Calculated properties

formula  symmetry  system  functional  remark  result
AlCuIrPd  F-43m, cubic  -0.5% uniaxial strain along [110]  HSE06  -  min. optical phonon freq. at Γ (imag. as negative) 159.2 cm^-1
BN3Ti4  Pm-3m, cubic  -  r2SCAN  -  isotropic Poisson ratio (VRH) 0.215; longitudinal sound speed in the polycrystalline material 10.01 km/s; aggregate shear-wave velocity V_S 6.032 km/s; Debye temperature derived from elastic moduli 924.5 K
CaSnSe3  Pnma  -  r²SCAN+D3(BJ)  without LO-TO splitting  maximum zone-center phonon frequency (no LO-TO splitting) 229 cm^-1
ordered In0.2Ga0.4Al0.4Sb  Cm, monoclinic  -  PET-OMat-S (machine-learned potential)  -  ΔE_f -0.13 eV per atom